DFT results

When tetragonal PbLi2SiTe4 in I-42m, tetragonal is calculated with HSE06+D3, the calculated minimum vertical gap between the valence and conduction bands is 1.43 eV, the mass density is 5.85 g/cm3 and the E_hull (compound itself excluded from the hull) is 34 meV per atom.

We ran hybrid DFT (HSE06) on orthorhombic AgGd2CsS4 in Cmcm, orthorhombic and found that its calculated minimum vertical gap between the valence and conduction bands is 2.37 eV and its calculated band gap with SOC is 2.30 eV.

When LaTaO4 in C2/c is calculated with HSEsol, the calculated minimum vertical gap between the valence and conduction bands is 5.76 eV, the calculated band gap with SOC is 5.58 eV, the mass density is 7.93 g/cm3 and the E_hull (compound itself excluded from the hull) is 9 meV per atom.

We ran hybrid DFT (HSE06) on orthorhombic aluminium oxide (Al2O3) in Pnma, orthorhombic and found that its calculated minimum vertical gap between the valence and conduction bands is 6.88 eV, its mass density is 3.63 g/cm3 and its E_hull (compound itself excluded from the hull) is 23 meV per atom. In the lab, Al2O3 (α, R-3c) shows a band gap of 8.8 eV (300 K) and a density of 3.97 g/cm³ (theoretical density).